First-principles data

[DFT-LDA] CTiV in P3m1, 3 + 3 superlattice (remark: doubtful: it includes the strain energy of another functional's geometry): ΔEf = -0.6 eV/atom